r2SCAN run on zinc molybdenum oxide Zn3MoO6 (P31m, no. 157) finished: total magnetic moment per atom = 0.00 μB/atom